Calculated properties

dried amorphous SiO2, with strained, exposed Si and 1.4 free OH per nm², reaction HfCl4 → HfCl3* + Cl*, 1.45 nm² cell; optB88-vdW//r2SCAN+rVV10 (remark: r2SCAN+rVV10 missed its lab check on barriers; one patch of a glass that a learned potential made; other bonds change too; the slab has a lower form); activation barrier from the adsorbed state 1.07 eV; ΔE‡ relative to the separated reactants -0.18 eV; largest barrier from a minimum on the path itself 1.38 eV